Computed values

| Compound | Symmetry | Theory | Result |
|---|---|---|---|
| MgZnS₂ (magnesium zinc sulfide) | Pna2₁, no. 33 | HSE06 hybrid DFT | calculated least direct gap 3.96 eV; density 2.99 g/cm³; energy above competing phases 14 meV/atom |
| SrZn7O8 | P3m1 | r2SCAN meta-GGA | shear modulus 32 GPa; Young's modulus 90 GPa |